P-doped amorphous SiO2 (PSG) with eight Si atoms for every P atom (simulation cell Si$_{32}$P$_4$O$_{74}$), one N2 molecule, passing through a ring of 9 Si and 9 O at one periodic cell's bottleneck, centred 1.45 Å from the nearest atom of the undisturbed structure, closest contact 2.60 Å between N of the gas and O of the glass by PBE0-D3(BJ) on r2SCAN+rVV10 geometries (remark: not checked against measurements; the glass is a bond-switching model) -> activation energy for permeation, from the gas phase to the top of the easiest path through the glass 1.07 eV, diffusion activation energy E$_D$ (maximum along the most favourable pathway through the glass, measured from the most stable site) 1.39 eV